{"formula": "Co₃Fe₄Mn", "sg": "R3̄m", "case": "Cr substitutional on Mn, substitution level 1/4", "xc": "DFT (PBEsol)", "near-Fermi-level density of states (DOS, window half-width ≈ 0.4 eV) [states/eV per atom]": 0.812, "spin polarisation near the Fermi level [%]": 5.29, "net spin magnetic moment per cell [μ_B]": 68.66, "maximum local spin moment [μ_B]": 2.869}
{"formula": "Cu₃Au", "sg": "P6₃/mmc", "case": "Ag substitutional on Cu, substitution level 1/18", "xc": "hybrid DFT (HSE06)", "near-Fermi-level density of states (DOS, window half-width ≈ 0.4 eV) [states/eV per atom]": 0.252}
{"formula": "Sc6AsS5", "sg": "C2/m", "case": "Ti substituting for Sc (site 2 of 2), 4.17% Ti", "xc": "HSEsol", "near-Fermi-level density of states (DOS, window half-width ≈ 0.4 eV) [states/eV per atom]": 0.399}
{"formula": "MgYPd2", "sg": "P4/mmm", "xc": "DFT (r2SCAN)", "near-Fermi-level density of states (DOS, window half-width ≈ 0.4 eV) [states/eV per atom]": 0.390}
{"formula": "SnGaZr₄N₂", "sg": "P6̄m2", "xc": "r²SCAN+SOC", "near-Fermi-level density of states (DOS, window half-width ≈ 0.4 eV) [states/eV per atom]": 0.394}
{"formula": "V₃TaTi₄C₄", "sg": "R3m", "case": "Zr substitutional on Ti (site 2 of 2), substitution level 1/8", "xc": "vdW-DF-C09", "near-Fermi-level density of states (DOS, window half-width ≈ 0.4 eV) [states/eV per atom]": 0.801}
{"formula": "Al₂VTi₃C₂", "sg": "P3̄m1", "case": "P substitutional on C (site 3 of 3), with 25% phosphorus", "xc": "DFT (r2SCAN)", "near-Fermi-level density of states (DOS, window half-width ≈ 0.4 eV) [states/eV per atom]": 0.483}
{"formula": "A15 Mo₃Ge", "xc": "optPBE-vdW", "near-Fermi-level density of states (DOS, window half-width ≈ 0.4 eV) [states/eV per atom]": 0.532}
{"formula": "W₃Zr₃N₄", "sg": "C2", "case": "neutral Zr on the W site (site 2 of 2), simulation box of 30 atoms", "xc": "DFT (r2SCAN)", "near-Fermi-level density of states (DOS, window half-width ≈ 0.4 eV) [states/eV per atom]": 0.376}
{"formula": "InFe₇CN", "sg": "F4̄3m", "xc": "LAK", "near-Fermi-level density of states (DOS, window half-width ≈ 0.4 eV) [states/eV per atom]": 0.591, "spin polarisation near the Fermi level [%]": -67.61, "maximum local spin moment [μ_B]": 3.193, "ΔE_mix vs. Fm3̄m Fe₇InN₂ and Fm3̄m Fe₇InC₂ [meV atom⁻¹]": -15.94}
{"formula": "RuHf₂", "sg": "I4/mmm", "xc": "WC", "near-Fermi-level density of states (DOS, window half-width ≈ 0.4 eV) [states/eV per atom]": 0.996}
{"formula": "V6CrOsRu4", "sg": "Immm", "xc": "hybrid DFT (HSE06)", "near-Fermi-level density of states (DOS, window half-width ≈ 0.4 eV) [states/eV per atom]": 0.807, "ΔE_mix vs. Immm V₆CrRu₅ and Immm V₆CrOs₅ [meV atom⁻¹]": -3.394}